Simulation summary

Task: estimate the r²SCAN result for Sr- and Ta-codoped o-ZrO2 (Pca2₁), Sr at 3.12% and Ta at 6.25% of the cation sublattice (σ = 0, one Zr29Ta2SrO64 SQS supercell, coherent polarization reversal with polar/spacer layer exchange) (remark: not checked against measurements).
Answer: switching barrier 35.7 meV per formula unit, energy of the reversed state relative to the start, with the dopants left in place -0.1 meV per formula unit and spontaneous polarization (half the charge switched along c) 51.3 μC/cm²

Q: What does r²SCAN+rVV10 give for AlN (wurtzite), Be content 25% and Si content 25% of cation sites (stress-free, one Al24Be12Si12N48 SQS, most favourable unconstrained ferroelectric reversal path identified in a cell of 48 f.u.) (remark: not checked against measurements)?
A: The switching barrier is 87.3 meV per formula unit.

Q: What does r²SCAN give for wurtzite Al0.75Sc0.25N with Ca on 8.33% of the cation sites and Zr on 8.33% of the cation sites (stress-free, one quasi-random Al28Sc12Zr4Ca4N48 cell, uniform polarization reversal through the layered hexagonal structure) (remark: not checked against measurements)?
A: The switching barrier is 91.5 meV per formula unit, the energy of the reversed state relative to the start, with the dopants left in place is 8.6 meV per formula unit and the spontaneous polarization (half the charge switched along c) is 102.3 μC/cm².

Task: estimate the r²SCAN+rVV10 result for Ca- and Ta-codoped o-ZrO2 (Pca2₁), Ca at 6.25% and Ta at 12.5% of the cation sublattice (σ = 0, one Zr26Ta4Ca2O64 SQS supercell, coherent polarization reversal with polar/spacer layer exchange) (remark: not checked against measurements; the saddle didn't fully converge; the band's highest image may be no saddle; another path to the same state is lower).
Answer: switching barrier 75.8 meV per formula unit